DFT results

With HISS, we obtain for N on O's site near the interface of amorphous Al2O3 on β-Ga2O3(-201) (3.3 Å into the β-Ga2O3 from interface 1) (remark: one site in one model; a metastable level in HSE06; the same calculation in HSE06 missed its lab check) a Fermi-level position of the +3/+2 charge-state crossover above the β-Ga2O3 VBM of 1.41 eV, a Fermi-level position of the +2/+1 charge-state crossover above the β-Ga2O3 VBM of 2.93 eV and a Fermi-level position of the +1/0 charge-state crossover above the β-Ga2O3 VBM of 1.68 eV.
Calculations on an O vacancy near the amorphous SiO2/β-Ga2O3(010) interface (4.3 Å from interface 1 in a-SiO2, coordinated by 2 Si) with HSE06 (remark: one site in one model; a metastable level; this method missed its lab check) yield a Fermi-level position of the +1/0 charge-state crossover above the β-Ga2O3 VBM of 1.27 eV, a transition level below conduction band of β-Ga2O3 (+1/0) of 2.92 eV, a (+1/0) charge transition level above the VBM of amorphous SiO2 of 1.63 eV and an E_CBM(a-SiO2) − ε(+1/0) of 5.85 eV.